O_i near the amorphous SiO₂/amorphous InGaZnO₄ interface, model 2, amorphous InGaZnO₄ layer, 5.2 Å away from interface 2, bonded to 1 oxygen when the charge is +2, and to 1 silicon and 2 zinc when it is -2 by TASK (remark: one site in one model; one charge is only metastable; the glass itself may hold the carrier; its depth differs with its charge; the same calculation in HSE06 missed its lab check) -> (+2/+1) charge transition level above the a-InGaZnO₄ VBM -0.01 eV
O-deficient site (V_O) with added Cl close to the a-HfO₂/a-InGaZnO₄ interface, at a depth of 5.7 Å in amorphous HfO₂ from interface 1 by r2SCAN (remark: one site in one model; the passivant doesn't stay bonded at the defect; includes a wider rearrangement of the stack; its depth differs with its charge; the same calculation in HSE06 missed its lab check) -> (+3/+1) charge transition level above the a-InGaZnO₄ VBM 0.71 eV
nitrogen substituting for oxygen near the interface of amorphous Al₂O₃ on amorphous InGaZnO₄, at a depth of 2.7 Å in amorphous Al₂O₃ from interface 1 by r2SCAN (remark: one site in one model; one charge is only metastable; includes a wider rearrangement of the stack; an unsure charge correction; its depth differs with its charge; the same calculation in HSE06 missed its lab check) -> (+4/+3) charge transition level above the a-InGaZnO₄ VBM 1.63 eV